Simulation summary

extra Mn atom in organosilicate glass (SiCOH) with one methyl group to each Si, charge 0, mean over cells / PBEsol on r2SCAN geometries (remark: not checked against measurements; the glass is a bond-switching model; an electronic state is unsure) / barrier to migrate 10 Å from its lowest site: 1.98 eV
a 3-atom Nb cluster on bare C54-TiSi2(001), lowest form found, including any reaction with the surface / DFT-PBEsol (remark: the same calculation in r2SCAN+rVV10 missed its lab check; may include a change of the surface itself; it reacts with the surface, and a lower structure may well be missing; the thin slab distorts; the surface is metastable, as it has a lower form) / binding energy per atom against isolated adatoms (positive if bound): -1.03 eV / energy per atom relative to the bulk metal: 0.04 eV
clean GaN(11-20), reaction Mg(C5H5)2(g) → MgC5H5* + C5H5* (dissociative adsorption; MgC5H5 goes to the Ga atom and C5H5 to the N atom) at two top atoms that face each other across a trough (bare Ga and bare N), 1.14 nm² cell / rev-vdW-DF2//r2SCAN+rVV10 (remark: r2SCAN+rVV10 missed its lab check on barriers; a higher saddle may lie on the way; a lower path may exist; crowded by its periodic images; one fragment hasn't reached its own site; the saddle covers only a later part of the step) / activation barrier (from the adsorbed state): 2.64 eV / transition-state energy (relative to the separated reactants): 1.03 eV / overall barrier (largest rise from any state to a later one): 2.64 eV
gas-phase dissociative electron attachment e⁻ + ScCl2(OSiMe3) → ScCl(OSiMe3)⁻ + Cl / r2SCAN-D4//ωB97X-D3(BJ) (remark: not checked against measurements) / thermochemical threshold energy at 0 K: 4.21 eV
amorphous oxide of In and Ga in the atomic ratio 2:1, O atom (neighbours Ga at 2.03 Å (which has 5 O), Ga at 2.04 Å (5 O), In at 2.18 Å (5 O), In at 2.37 Å (6 O); 2.42 Å from the defect) at interstitial H (charge -1; as H on metal; nearest metals Ga at 1.7 Å, In at 2.2 Å, In at 2.8 Å, Ga at 2.9 Å and Ga at 3.1 Å) / r2SCAN ΔSCF (remark: not checked against measurements; a learned potential made the glass; the structure isn't a minimum in HSE06; usually not the lowest form at this charge; without the cell's charged background, about 0.2 eV higher per unit of positive charge) / core-level O 1s binding-energy shift (relative to its element's mean in the defect-free film): -0.10 eV
fluorinated wurtzite ZnO(10-10) with 11.9 F per nm², surface Zn atom (bonded to 3 F and O, and to O of the adsorbate; 1.3 Å below the adsorbate-free surface's top heavy atom) beside reacted hexafluoroacetylacetone (enol) (split into C5HF6O2 (on Zn) and H (on O)), coverage 0.75 per nm² / r2SCAN ΔSCF on r2SCAN+rVV10 geometries (remark: its lab check passed, but had no case like this; the surface is metastable, as it has a lower form; other products may be lower) / core-level Zn 2p3/2 binding-energy shift (relative to the substrate's own line): 0.42 eV / initial-state part of the Zn 2p3/2 shift (relative to the substrate's own line): -0.40 eV / final-state (screening) part of the Zn 2p3/2 shift (relative to the substrate's own line): 0.82 eV
4H-carborundum, oxygen dopant on a carbon site adjacent to hydrogen in an interstitial position, on the hexagonal site of C, net spin 0 μB at charge +3 and 1 μB at charge +2 / HISS (remark: one charge is never the lowest (negative U); the pair isn't bound at some charges; one vibration describes it poorly; such values missed their lab check) / Huang Rhys factor (charge +3, from the geometry of charge +2): 17 / effective phonon energy (charge +3, along the +3/+2 configuration coordinate): 55 meV / Huang Rhys factor (charge +2, from the geometry of charge +3): 17 / effective phonon energy (charge +2, along the +3/+2 configuration coordinate): 52 meV / emission width at 0 K (hole capture at charge +2): 0.35 eV
gas-phase reaction GaH(CH<sub>3</sub>)<sub>2</sub> + H<sub>2</sub> → GaH<sub>2</sub>(CH<sub>3</sub>) + CH<sub>4</sub> / transition-state theory with Eckart tunneling on CCSD(T)//ωB97X-D3(BJ) (remark: the same calculation in ωB97M-V missed its lab check on rates; its basis overbinds saddles with such heavy atoms, so the barrier is probably too low) / log10 of the rate constant in cm³ molecule⁻¹ s⁻¹ (100 °C, high-pressure limit): -30.5 / log10 of the rate constant in cm³ molecule⁻¹ s⁻¹ (200 °C, high-pressure limit): -26.7 / log10 of the rate constant in cm³ molecule⁻¹ s⁻¹ (300 °C, high-pressure limit): -24.2 / log10 of the rate constant in cm³ molecule⁻¹ s⁻¹ (400 °C, high-pressure limit): -22.3
niobium(III) nitride (space group P-6m2), zinc dopant on a niobium site, rich limits set by the pure elements or spontaneous vacancies, ignoring other compounds / PBEsol on r2SCAN geometries (remark: not checked against measurements) / solution energy (Nb-rich, Zn from bulk Zn): 4.06 eV / solution energy (N-rich, Zn from bulk Zn): 1.40 eV
hydroxylated anatase TiO<sub>2</sub>(001) with 4.7 terminal OH groups per nm², band of the O-H stretch of weakly hydrogen-bonded OH bonded to Ti (2 modes per cell), 1.3 nm² cell / r2SCAN+rVV10 (remark: not checked against measurements; the real surface's full reconstruction is left out) / infrared intensity (per cell, field normal to the surface): 17 km/mol
wolfram (space group Im-3m), tin as a solute on the (110) face, unreconstructed, with the step along [1-11], on the vicinal (5 4 -1) surface with terraces 11.6 Å wide, one Sn per 8.2 Å of step, with Sn in place of a top-layer W atom in the terrace's middle / DFT-PBEsol / height above the unrelaxed terrace: 0.55 Å / shortest Sn-W distance: 2.84 Å
amorphous oxide of In and Zn in the atomic ratio 1:3, In atom (bonded to 5 O at 2.06 to 2.24 Å), defect-free, quenched sample 6 / LAK on r2SCAN geometries (remark: such values missed their lab check, which had only other elements; a learned potential made the glass) / quadrupole coupling C_Q of ¹¹⁵In: -219 MHz
cubic Y2O3 (space group Ia-3), F on O's site next to interstitial H, charge -1, spin 1/2, about C1 symmetry / DD-PBE0 on HSE06 geometries / net spin on all the F atoms: 0.00 electrons / net spin on all the H atoms: 0.00 electrons / net spin on all the O atoms: 0.37 electrons / net spin on all the Y atoms: 0.62 electrons
nickel cluster (n = 6) on a monolayer MoTe<sub>2</sub> support, unreacted with the surface / HSE06+D3(BJ)//r2SCAN+rVV10 (remark: the same calculation in r2SCAN+rVV10 missed its lab check; an atom lies within the surface; rests on an intact structure that is metastable against reacting with the surface; the flat form isn't level) / energy of the heaped or upright form less the flat-lying form: -0.33 eV
S out-diffusion at the Ti(0001) surface, 1.9 S atoms/nm², from its most stable site 2.15 to 4.3 Å deep to that up to 2.15 Å deep / RPBE + harmonic transition-state theory on rescaled rev-vdW-DF2 geometries and vibrations (remark: not checked against measurements; magnetic, but relaxed without spin) / log10 of the rate constant in s⁻¹ (200 °C): -4.9 / log10 of the rate constant in s⁻¹ (300 °C): -1.8 / log10 of the rate constant in s⁻¹ (400 °C): 0.4
HfO<sub>2</sub> (polar orthorhombic, No. 29) doped with Y and Nb on 6.25% and 6.25% of the cation sites respectively, (001) film at -2% biaxial strain, one quasi-random Hf28Y2Nb2O64 cell, uniform polarization reversal with the polar and spacer layers swapping roles / HSE06 on r2SCAN+rVV10 geometries / calculated band gap (at the transition state): 4.7 eV
amorphous oxide of In and Zn in the atomic ratio 1:2, O atom (neighbours Zn at 1.90 Å (which has 4 O), Zn at 2.01 Å (5 O), In at 2.10 Å (5 O)), defect-free, quenched sample 1, 1 eV broadening, energy scale calibrated to ZnO's measured peak / r2SCAN with a full core hole (remark: not checked against measurements; a learned potential made the glass) / peak cross-section of the O K-edge absorption (1st of 4 peaks): 1.04 Mb / peak cross-section of the O K-edge absorption (2nd of 4 peaks): 0.60 Mb / peak cross-section of the O K-edge absorption (3rd of 4 peaks): 0.60 Mb / peak cross-section of the O K-edge absorption (4th of 4 peaks): 0.56 Mb
(0001)-oriented β-Si<sub>3</sub>N<sub>4</sub> with 6.0 NH<sub>2</sub> and 6.0 NH surface species per nm², band of the wag of NH2 bonded to Hf and Si (one mode per cell) at the reacting site after the step N-H* + Hf(NEtMe)4 → N-Hf(NEtMe)3* + HNEtMe, 1.5 nm² cell / rev-vdW-DF2 (remark: not checked against measurements; the product may have lower forms) / infrared intensity (per cell, field normal to the surface): 22 km/mol
titanium diboride (space group P6/mmm), chromium diffusing by the vacancy mechanism, on Ti's site, paired with a vacancy of Ti / optB86b-vdW on r2SCAN geometries / magnetic moment of Cr (at the transition state): 0 μB
gas-phase reaction Ti(CH<sub>3</sub>O)<sub>2</sub>Br<sub>2</sub> + CH<sub>3</sub>OH → Ti(CH<sub>3</sub>O)<sub>3</sub>Br + HBr / transition-state theory with Eckart tunneling on PBE0-D3(BJ)//ωB97X-D3(BJ) (remark: the same calculation in ωB97M-V missed its lab check on rates) / log10 of the rate constant in cm³ molecule⁻¹ s⁻¹ (100 °C, high-pressure limit): -15.0 / log10 of the rate constant in cm³ molecule⁻¹ s⁻¹ (200 °C, high-pressure limit): -15.0 / log10 of the rate constant in cm³ molecule⁻¹ s⁻¹ (300 °C, high-pressure limit): -15.0 / log10 of the rate constant in cm³ molecule⁻¹ s⁻¹ (400 °C, high-pressure limit): -14.9
amorphous oxide with a metal composition of In:Ga:Zn = 3:2:1, O atom (of a hydroxyl; neighbours Ga at 1.93 Å (which has 4 O), In at 2.15 Å (5 O), In at 2.52 Å (6 O); H at 0.996 Å; 1.0 Å from the defect) at an O vacancy holding two H (charge +2; as one H on metal and a hydroxyl; the missing O was bonded to 3 In and 1 Ga; nearest metals In at 2.1 Å, In at 2.2 Å, Ga at 2.4 Å, In at 2.4 Å and Ga at 3.7 Å) / LAK ΔSCF on r2SCAN geometries (remark: a learned potential made the glass; without the cell's charged background, about 0.2 eV higher per unit of positive charge) / core-level O 1s binding-energy shift (relative to its element's mean in the defect-free film): 1.62 eV
amorphous oxide of Ga and Zn in the atomic ratio 1:2, O atom (bonded to 1 Ga and 2 Zn at 1.82 to 1.94 Å), defect-free, quenched sample 3 / LAK on r2SCAN geometries (remark: such values missed their lab check; a learned potential made the glass) / quadrupole coupling C_Q of ¹⁷O: 2.96 MHz
H<sub>3</sub>PO<sub>4</sub>-mediated W–O bond scission in the WO<sub>3</sub> model cluster WO<sub>2</sub>(OH)-OWO<sub>2</sub>OH in water, no further explicit waters, etchant at 1 mol/L, a path on which the metal first binds the new group / ωB97M-V/C-PCM//B3LYP-D4 (remark: this method missed its lab check; the change with temperature is unreliable; rough, as its top isn't a saddle; the metal has fewer neighbors than in many solids, so may react far more easily than its film; the metal may hold too few waters; ωB97M-V's barriers on metals are below measured ones; forms with a further bridge, which can be much lower, were left out) / log10 of the Eyring rate per bond in s⁻¹ (80 °C, 1 mol/L of etchant): 3.5 / log10 of the Eyring rate per bond in s⁻¹ (160 °C, 1 mol/L of etchant): 5.2
aqueous ligand substitution ([Au(NO<sub>3</sub>)(H<sub>2</sub>O)] + NO<sub>3</sub>⁻ = [Au(NO<sub>3</sub>)<sub>2</sub>]⁻ + H<sub>2</sub>O), ligand, in any protonation state: nitrate / PBE0-D3(BJ)/SMD//B3LYP-D4 with no outer waters (remark: the same calculation in ωB97M-V/SMD missed its lab check; the method's mean absolute error on like measurements is 10.0 log units) / log10 of the binding constant at 25 °C: 1.4